Q: What does perturbation theory (r2SCAN) give for SrNb8O14 (space group Pbam) (temperature: 600, bands: hse06, carriers: electrons, doping: 19)?
A: The optical dielectric constant (AMSET input) is 11.0.